First-principles data

Q: What does ωB97M-V/SMD//B3LYP-D4 give for the first intermediate in the aqueous cleavage of the Si-Si bond of SiH-Si across the dimer of a nine-atom cage cut from Si(100) and capped with H (a cluster model of silicon) by HF2⁻ (3 further explicit waters, etchant at 1 mol/L, associative path; at this point: adduct)?
A: The WBI(Si–Si_leaving) is 0.94, the IAO-derived charge of the silicon center is 0.37 e, the charge of the departing Si atom in the intrinsic atomic orbital basis is 0.04 e and the new-bond Si–F Wiberg index is 0.26.

Task: estimate the ωB97M-V/SMD//B3LYP-D4 result for the first transition state in the aqueous oxidation of the Si-Si bond of SiH2(OH)-Si(OH)3 (a cluster model of silicon) by H2O2 (3 further explicit waters, etchant at 1 mol/L, multistep oxidation; at this point: Si-O forms and 2 H transfers).
Answer: WBI(Si–Si_leaving) 0.85, IAO-derived charge of the silicon center 0.78 e, charge of the departing Si atom in the intrinsic atomic orbital basis 1.46 e and bond order (Wiberg) of the nascent Si–O bond 0.37

Task: estimate the ωB97M-V/SMD//B3LYP-D4 result for the intermediate in the aqueous oxidation of the Si-Si bond of Si(OH)3-SiH3 (a cluster model of silicon) by HO2⁻ (3 further explicit waters, etchant at 1 mol/L, multistep oxidation; at this point: adduct).
Answer: WBI(Si–Si_leaving) 0.83, IAO-derived charge of the silicon center 1.52 e and charge of the departing Si atom in the intrinsic atomic orbital basis 0.26 e

Task: estimate the ωB97M-V/SMD//B3LYP-D4 result for the first intermediate in the aqueous cleavage of the Si-Si bond of SiH(OH)-Si on an edge of a ten-atom cage cut from silicon and capped with H, as on a (100) face (a cluster model of silicon) by OH⁻ (3 further explicit waters, etchant at 1 mol/L, associative path; at this point: adduct).
Answer: WBI(Si–Si_leaving) 0.68, IAO-derived charge of the silicon center 0.99 e and charge of the departing Si atom in the intrinsic atomic orbital basis -0.13 e

Q: What does ωB97M-V/SMD//B3LYP-D4 give for the second intermediate in the aqueous oxidation of the Si-Si bond of Si(OH)3-SiH2OH (a cluster model of silicon) by HO2⁻ (3 further explicit waters, etchant at 1 mol/L, multistep oxidation; at this point: adduct)?
A: The WBI(Si–Si_leaving) is 0.81, the IAO-derived charge of the silicon center is 1.50 e and the charge of the departing Si atom in the intrinsic atomic orbital basis is 0.70 e.

Q: What does ωB97M-V/SMD//B3LYP-D4 give for the first transition state in the aqueous cleavage of the Si-Si bond of Si(SiH3)2(OH)-SiH3 (a cluster model of silicon) by HF2⁻ (4 further explicit waters, etchant at 1 mol/L, associative path; at this point: Si-F forms and 2 H transfers)?
A: The WBI(Si–Si_leaving) is 0.94, the IAO-derived charge of the silicon center is 0.64 e, the charge of the departing Si atom in the intrinsic atomic orbital basis is 0.37 e and the bond order (Wiberg) of the nascent Si–F bond is 0.18.

Task: estimate the ωB97M-V/SMD//B3LYP-D4 result for the intermediate in the aqueous oxidation of the Si-Si bond of SiF2-Si on an edge of a ten-atom cage cut from silicon and capped with H, as on a (100) face (a cluster model of silicon) by peracetic acid (3 further explicit waters, etchant at 1 mol/L, multistep oxidation; at this point: adduct).
Answer: WBI(Si–Si_leaving) 0.90, IAO-derived charge of the silicon center 1.21 e, charge of the departing Si atom in the intrinsic atomic orbital basis -0.03 e and new-bond Si–O Wiberg index 0.45

Task: estimate the ωB97M-V/SMD//B3LYP-D4 result for the first transition state in the aqueous cleavage of the Si-Si bond of SiH(OH)-Si on an edge of a ten-atom cage cut from silicon and capped with H, as on a (100) face (a cluster model of silicon) by water (3 further explicit waters, in pure water, direct path with no adduct; at this point: Si-O forms, Si-Si breaks and 2 H transfers).
Answer: WBI(Si–Si_leaving) 0.19, IAO-derived charge of the silicon center 1.18 e, charge of the departing Si atom in the intrinsic atomic orbital basis -0.39 e and bond order (Wiberg) of the nascent Si–O bond 0.66

Task: estimate the ωB97M-V/SMD//B3LYP-D4 result for the first transition state in the aqueous cleavage of the Si-Si bond of Si(OH)2-Si on an edge of a ten-atom cage cut from silicon and capped with H, as on a (100) face (a cluster model of silicon) by F⁻ (3 further explicit waters, etchant at 1 mol/L, associative path; at this point: Si-F forms).
Answer: WBI(Si–Si_leaving) 0.83, IAO-derived charge of the silicon center 1.20 e, charge of the departing Si atom in the intrinsic atomic orbital basis -0.06 e and bond order (Wiberg) of the nascent Si–F bond 0.21

Q: What does ωB97M-V/SMD//B3LYP-D4 give for the second transition state in the aqueous cleavage of the Si-Si bond of Si(SiH3)(CH3)(OH)-SiH3 (a cluster model of silicon with carbon) by HF (3 further explicit waters, etchant at 1 mol/L, associative path; at this point: Si-Si breaks and 2 H transfers)?
A: The WBI(Si–Si_leaving) is 0.18, the IAO-derived charge of the silicon center is 1.39 e and the charge of the departing Si atom in the intrinsic atomic orbital basis is -0.26 e.

Q: What does ωB97M-V/SMD//B3LYP-D4 give for the first transition state in the aqueous oxidation of the Si-Si bond of Si(SiH3)(OH)F-SiH3 (a cluster model of silicon) by HO2⁻ (3 further explicit waters, etchant at 1 mol/L, multistep oxidation; at this point: Si-O forms and 2 H transfers)?
A: The WBI(Si–Si_leaving) is 0.92, the IAO-derived charge of the silicon center is 1.14 e, the charge of the departing Si atom in the intrinsic atomic orbital basis is 0.34 e and the bond order (Wiberg) of the nascent Si–O bond is 0.10.

Q: What does ωB97M-V/SMD//B3LYP-D4 give for the first intermediate in the aqueous oxidation of the Si-Si bond of Si(SiH3)(OH)2-SiH3 (a cluster model of silicon) by H2O2 (3 further explicit waters, etchant at 1 mol/L, multistep oxidation; at this point: adduct)?
A: The WBI(Si–Si_leaving) is 0.88, the IAO-derived charge of the silicon center is 1.10 e and the charge of the departing Si atom in the intrinsic atomic orbital basis is 0.28 e.

Task: estimate the ωB97M-V/SMD//B3LYP-D4 result for the second intermediate in the aqueous cleavage of the Si-Si bond of Si(OSiH3)(SiH3)2-SiH3 (a cluster model of silicon under its native oxide) by F⁻ (3 further explicit waters, etchant at 1 mol/L, associative path; at this point: with the bond broken and a new group on the center).
Answer: WBI(Si–Si_leaving) 0.14, IAO-derived charge of the silicon center 1.06 e, charge of the departing Si atom in the intrinsic atomic orbital basis -0.24 e and new-bond Si–F Wiberg index 0.55

Task: estimate the ωB97M-V/SMD//B3LYP-D4 result for the first transition state in the aqueous cleavage of the Si-Si bond of Si(SiH3)2(OH)-SiH3 (a cluster model of silicon) by HF (3 further explicit waters, etchant at 1 mol/L, associative path; at this point: Si-F forms and 2 H transfers).
Answer: WBI(Si–Si_leaving) 0.88, IAO-derived charge of the silicon center 0.63 e, charge of the departing Si atom in the intrinsic atomic orbital basis 0.26 e and bond order (Wiberg) of the nascent Si–F bond 0.20

Task: estimate the ωB97M-V/SMD//B3LYP-D4 result for the second transition state in the aqueous oxidation of the Si-Si bond of Si(SiH3)(NH2)(OH)-SiH3 (a cluster model of silicon with nitrogen) by HO2⁻ (3 further explicit waters, etchant at 1 mol/L, multistep oxidation; at this point: Si-O forms, Si-Si breaks, O-O breaks and H transfer).
Answer: WBI(Si–Si_leaving) 0.70, IAO-derived charge of the silicon center 1.22 e and charge of the departing Si atom in the intrinsic atomic orbital basis 0.27 e

Task: estimate the ωB97M-V/SMD//B3LYP-D4 result for the second transition state in the aqueous cleavage of the Si-Si bond of SiH2(OH)-SiH2CH3 (a cluster model of carbon-doped silicon) by F⁻ (3 further explicit waters, etchant at 1 mol/L, associative path; at this point: Si-Si breaks).
Answer: WBI(Si–Si_leaving) 0.22, IAO-derived charge of the silicon center 1.37 e and charge of the departing Si atom in the intrinsic atomic orbital basis 0.03 e

Task: estimate the ωB97M-V/SMD//B3LYP-D4 result for the first transition state in the aqueous cleavage of the Si-Si bond of SiH2(OH)-Si(SiH3)3 (a cluster model of silicon) by OH⁻ (3 further explicit waters, etchant at 1 mol/L, associative path; at this point: Si-O forms).
Answer: WBI(Si–Si_leaving) 0.92, IAO-derived charge of the silicon center 0.92 e, charge of the departing Si atom in the intrinsic atomic orbital basis -0.23 e and bond order (Wiberg) of the nascent Si–O bond 0.06

Q: What does ωB97M-V/SMD//B3LYP-D4 give for the first intermediate in the aqueous cleavage of the Si-Si bond of SiH3-SiH3 (a cluster model of silicon) by HF2⁻ (3 further explicit waters, etchant at 1 mol/L, associative path; at this point: adduct)?
A: The WBI(Si–Si_leaving) is 0.86, the IAO-derived charge of the silicon center is 0.63 e, the charge of the departing Si atom in the intrinsic atomic orbital basis is 0.21 e and the new-bond Si–F Wiberg index is 0.27.

Task: estimate the ωB97M-V/SMD//B3LYP-D4 result for the first intermediate in the aqueous oxidation of the Si-Si bond of SiH2(OH)-SiH2PH2 (a cluster model of phosphorus-doped silicon) by H2O2 (3 further explicit waters, etchant at 1 mol/L, multistep oxidation; at this point: adduct).
Answer: WBI(Si–Si_leaving) 0.89, IAO-derived charge of the silicon center 0.92 e and charge of the departing Si atom in the intrinsic atomic orbital basis 0.30 e

Task: estimate the ωB97M-V/SMD//B3LYP-D4 result for the second transition state in the aqueous cleavage of the Si-Si bond of SiH3-SiH3 (a cluster model of silicon) by HF2⁻ with NH4⁺ (3 further explicit waters, etchant at 1 mol/L, its parts already together, associative path; at this point: Si-Si breaks and H transfer).
Answer: WBI(Si–Si_leaving) 0.71, IAO-derived charge of the silicon center 0.74 e and charge of the departing Si atom in the intrinsic atomic orbital basis 0.09 e

Task: estimate the ωB97M-V/SMD//B3LYP-D4 result for the first transition state in the aqueous cleavage of the Si-Si bond of Si(OH)3-SiH2OH (a cluster model of silicon) by HF (3 further explicit waters, etchant at 1 mol/L, associative path; at this point: Si-F forms and H transfer).
Answer: WBI(Si–Si_leaving) 0.87, IAO-derived charge of the silicon center 1.50 e, charge of the departing Si atom in the intrinsic atomic orbital basis 0.78 e and bond order (Wiberg) of the nascent Si–F bond 0.20

Q: What does ωB97M-V/SMD//B3LYP-D4 give for aqueous Si(OH)3-SiH2BH3⁻ (prior to attack on the bond marked by the dash) (remark: continuum solvation is poor at so high a charge)?
A: The WBI(Si–Si_leaving) is 0.91, the IAO-derived charge of the silicon center is 1.52 e, the charge of the departing Si atom in the intrinsic atomic orbital basis is 0.23 e, the E(HOMO) is -8.521 eV and the lowest unoccupied molecular orbital (LUMO) energy (state may be diffuse) is 0.820 eV.

Q: What does ωB97M-V/SMD//B3LYP-D4 give for the transition state in the aqueous cleavage of the Si-Si bond of SiH3-SiH3 (a cluster model of silicon) by two HF (3 further explicit waters, etchant at 1 mol/L, its parts already together, direct path with no adduct; at this point: Si-F forms, Si-Si breaks and 5 H transfers)?
A: The WBI(Si–Si_leaving) is 0.31, the IAO-derived charge of the silicon center is 0.94 e, the charge of the departing Si atom in the intrinsic atomic orbital basis is -0.10 e and the bond order (Wiberg) of the nascent Si–F bond is 0.50.

Task: estimate the ωB97M-V/SMD//B3LYP-D4 result for the second transition state in the aqueous cleavage of the Si-Si bond of SiH2(OH)-SiH(SiH3)2 (a cluster model of silicon) by HF (3 further explicit waters, etchant at 1 mol/L, associative path; at this point: Si-Si breaks).
Answer: WBI(Si–Si_leaving) 0.12, IAO-derived charge of the silicon center 1.41 e and charge of the departing Si atom in the intrinsic atomic orbital basis -0.43 e